Simulation summary

r2SCAN gives tetragonal Y₄AuAl₃ [P4/mmm, no. 123] (remark: metallic, and in good metals electrons carry most of the heat) a bulk over shear modulus of 2.05, a longitudinal sound speed of 4.58 km/s, a transverse sound speed of 2.49 km/s, a mean sound speed of 2.78 km/s, a Debye temperature of 289 K and a minimum lattice thermal conductivity of 0.65 W/(m K).
r2SCAN predicts that ZrIrIn [P-62m] has a plasma frequency of 1.87 eV, a rms Fermi velocity of 2.97 ×10⁵ m/s, a resistivity times mean free path of 45.5 ×10⁻¹⁶ Ω m², a lowest plasma frequency of 1.78 eV, a highest plasma frequency of 2.02 eV and a resistivity times mean free path along best axis of 40.0 ×10⁻¹⁶ Ω m².
r2SCAN+U+rVV10 gives trigonal CsMn₂GeCl₈ [P3̄, no. 147] a hole mass (in the ab plane) of 16 m_e and a hole mass (along c) of 9.1 m_e.
r2SCAN+rVV10 predicts that triclinic C₅H₇N₃O₄ [P1̄, no. 2] has a nearest neighbours (C–C) of 1.39 Å.